DFT results

Q: What does r2SCAN+rVV10 give for monoclinic BrGdH2O2 in P21/m?
A: The minimum oxygen–hydrogen bond distance d_min is 0.97 Å, the minimum gadolinium–oxygen bond distance d_min is 2.35 Å and the minimum hydrogen–bromine bond distance d_min is 2.57 Å.

Q: What does r2SCAN+U give for Mg2CdPuO6 in R3?
A: The minimum magnesium–oxygen bond distance d_min is 2.04 Å, the minimum plutonium–oxygen bond distance d_min is 2.07 Å and the minimum cadmium–oxygen bond distance d_min is 2.22 Å.

Q: What does DFT-r2SCAN give for cubic GeLiOsV in F-43m?
A: The minimum lithium–germanium bond distance d_min is 2.57 Å, the minimum lithium–vanadium bond distance d_min is 2.57 Å and the minimum vanadium–osmium bond distance d_min is 2.57 Å.

Q: What does DFT-r2SCAN give for trigonal O8Rb3TlV2 in P-3m1?
A: The minimum vanadium–oxygen bond distance d_min is 1.65 Å, the minimum thallium–oxygen bond distance d_min is 2.24 Å and the minimum rubidium–oxygen bond distance d_min is 2.73 Å.